| crystal | symmetry | theory | dip position in the reflection spectrum [nm] | dip reflectance [%] |
|---|---|---|---|---|
| lanthanum indium telluride (La5InTe4) | I4/m | r2SCAN+rVV10 | 480 | 20 |
| La2Pd3CuZn4 | P-4m2 | r2SCAN | 410 | 44 |
| Cu-Ag-Al compound CuAg2Al6 | Immm | r2SCAN | 620 | 34 |
| Hf-Ta-Al compound HfTaAl2 | P4/mmm | r2SCAN | 450 | 44 |
| Ta2CuAu | Pmm2 | r2SCAN | 610 | 50 |
| Ir-Al compound IrAl2 | Pnma | r2SCAN | 460 | 39 |
| Sc5PS4 | Immm | r2SCAN | 500 | 11 |
| Sr-Co-Ga compound SrCoGa6 | P4/mmm | r2SCAN | 670 | 52 |
| Ca6Bi2ON | Fm-3m | r2SCAN | 710 | 11 |
| titanium cobalt iridium germanide (TiCoIrGe) | I-4m2 | r2SCAN | 500 | 50 |
| Er2Zn17 | R-3m | r2SCAN | 600 | 58 |
| Mn4Ni2GeSi | P-4m2 | r2SCAN | 560 | 48 |